DFT results

Crystal & Space group & Case & Method & Remark & Result \\
\hline
single interstitial Ta atom in a-SiO$_{2}$ & - & q = +3, ensemble mean over amorphous models, lowest-energy site in each & r²SCAN & a learned potential made the glass & Bader charge of Ta 2.88 e; net spin moment 0.0 μB \\
pristine Ta(110) & - & surface Ta atom (bonded to 10 Ta, and to O of the adsorbate; level with the adsorbate-free surface's top heavy atom; one of 2 alike) beside reacted iPrOH (split into C3H7O (on Ta) and H (on Ta)), adsorbate coverage of 0.81 per nm² & r2SCAN on r2SCAN+rVV10 geometries & other products may be lower & Bader charge of Ta (ground state) 0.17 e; Bader charge of Ta (with the core hole, counting its charge) -0.52 e; range of the initial-state Ta 4f7/2 shifts over the like atoms (highest less lowest) 0.17 eV \\
single interstitial Ta atom in a-In$_{2}$O$_{3}$ & - & +5 charge state, average over supercells & r²SCAN & a learned potential made the glass; a saddle is unconfirmed & Bader charge of Ta (at the transition state of migration) 2.84 e; net spin moment (at the transition state of migration) 0.0 μB; distance from Ta to its nearest atom (at the transition state of migration) 1.85 Å; strain energy of the glass (at the transition state of migration) 13.27 eV \\
hydroxylated hexagonal La2O3(0001), with 10.0 OH per nm² & - & Ta atom (in C8H24N4Ta; bonded to 4 N, and to 2 O of the surface) of the adsorbed product of the step O-H* + Ta(NMe2)5 → O-Ta(NMe2)4* + HNMe2, coverage 0.83 per nm² & r2SCAN on r2SCAN+rVV10 geometries & one of several forms of this termination; the surface is metastable, as it has a lower form; the product may have lower forms & Bader charge of Ta (ground state) 2.70 e \\
IrAl & #221 & Al-site Ta (Ta$_\text{Al}$) & r²SCAN & - & Bader charge of Ta 1.71 e; magnetic moment of Ta 0 μB; relaxation volume 8.5 Å³; shortest Ta-Ir distance 2.62 Å; shortest Ta-Al distance 3.03 Å \\
adsorbate-free cubic-phase TaN(100) with structural distortion & - & surface Ta atom (bonded to 5 N, and to N of the adsorbate; 0.3 Å below the adsorbate-free surface's top heavy atom; Ta-N 2.21 to 2.48 Å, Ta-adsorbate N 1.99 Å; one of 2 alike) beside reacted W(NtBu)2(NMe2)2 (split into C10H24N3W (on N and Ta) and C2H6N (on Ta)), adsorbate coverage of 0.65 per nm² & r2SCAN on r2SCAN+rVV10 geometries & the thin slab distorts; the surface is metastable, as it has a lower form; other products may be lower & Bader charge of Ta (ground state) 2.02 e; Bader charge of Ta (with the core hole, counting its charge) 1.59 e; range of the initial-state Ta 4f7/2 shifts over the like atoms (highest less lowest) 0.20 eV \\